Computed values

## magnesium tin oxide (MgSnO3) (space group P21/m), -0.8% uniaxial strain along [010]
rigid-ion Morse (force field) results
remark: without LO-TO splitting
highest zone-center phonon frequency: 781 cm-1

## indium platinum silicide (InPt2Si2) (space group C2/m)
HSE results
remark: without LO-TO splitting
highest zone-center phonon frequency: 420 cm-1

## Ba2 K1 O1 P1 (space group P4/mmm)
MACE-MPA-0 (machine-learned potential) results
remark: without LO-TO splitting
highest zone-center phonon frequency: 352 cm-1

## wurtzite CdSe, +3.38% shear strain between [1-100] and [0001]
r²SCAN results
remark: without LO-TO splitting
highest zone-center phonon frequency: 184 cm-1

## intermetallic NbAuLi (space group Cmme), at 9 GPa
r²SCAN results
remark: without LO-TO splitting
highest zone-center phonon frequency: 481 cm-1

## intermetallic SrCaAg2 (space group Amm2)
PET-OMat-S (machine-learned potential) results
remark: without LO-TO splitting
highest zone-center phonon frequency: 152 cm-1

## copper indium gallium sulfide (CuInGa4S8) (space group P-42m)
PET-OMAD-S (machine-learned potential) results
remark: without LO-TO splitting
highest zone-center phonon frequency: 374 cm-1

## Al3B2NAs4 (space group R3m), on the lattice of Ga3B2NAs4
GGA-PBEsol results
remark: without LO-TO splitting
highest zone-center phonon frequency: 664 cm-1

## intermetallic TiZnBi (space group I4/mmm), +3.6% shear strain between [110] and [001]
r²SCAN results
remark: without LO-TO splitting
highest zone-center phonon frequency: 265 cm-1

## scandium indium oxide (Sc6In2O) (space group Fm-3m)
MACE-MPA-0 (machine-learned potential) results
remark: without LO-TO splitting
highest zone-center phonon frequency: 346 cm-1

## C1 Hf4 N3 (space group P4/mmm)
GGA-PBEsol results
remark: without LO-TO splitting
highest zone-center phonon frequency: 591 cm-1

## BaCaZnSn (space group F-43m)
PET-OMat-S (machine-learned potential) results
remark: without LO-TO splitting
highest zone-center phonon frequency: 120 cm-1